First-principles data

Compound  Symmetry  Theory  Shear modulus G [GPa]  Young's modulus [GPa]
La2Bi  I4/mmm  r²SCAN  27  69